crystal	symmetry	system	theory	remark	defect formation enthalpy ΔH_f [eV]
TiTa3Nb2C3	Cm	neutral Ta vacancy (site 3 of 3), 27-atom cell, from the pure elements	DFT (LDA)	doubtful: it includes the strain energy of another functional's geometry	5.45
ordered PtSSe0.5Te0.5	P3m1	Pt(Se) (q = 0), supercell size: 24 atoms, reference: pure elements	rev-vdW-DF2	-	0.93
Sn2Si4C3Ge3	P3m1	neutral C vacancy (site 2 of 3), 36-atom cell, from the pure elements	DFT-PBEsol	-	-0.10
hexagonal La2O3	P-3m1	V(O) (q = 0) (4-fold site), 30-atom cell, La-rich growth conditions	DFT-PBEsol	-	0.81
ordered Na0.5Li0.5Ta0.5Nb0.5O3	C2	V(O) (q = 0) (site 2 of 3), supercell size: 30 atoms, reference: pure elements	DFT (LDA)	doubtful: it includes the strain energy of another functional's geometry	6.38
TaMo3S6Se2	Pm	V(S) (q = 0) (site 5 of 6), supercell size: 24 atoms, reference: pure elements	PET-OMat-S (machine-learned potential)	doubtful: it includes the strain energy of another functional's geometry	2.98
MoVS2Te2	P3m1	Mo(V) (q = 0), supercell size: 24 atoms, reference: pure elements	PET-OMat-S (machine-learned potential)	doubtful: it includes the strain energy of another functional's geometry	0.27
TaNbMoP3	P3m1	P(i) (q = 0), (0001) biaxial strain ε = +1%, 24-atom cell, relative to the pure elements	DFT-PBEsol	-	3.83